Simulation summary

short-circuited RuAl(110)/Hf0.5Zr0.5O2(001)/RuAl(110) capacitor with a ferroelectric Pca2_1 film, 10 cation planes in the ordered alloy film, lattice mismatch taken up by straining the CsCl-type RuAl, sharp-interface monodomain model, polarization relative to the cubic fluorite parent by r²SCAN+rVV10 (remark: not checked against measurements) -> out-of-plane polarization at the film center normalized to the bulk value 100 %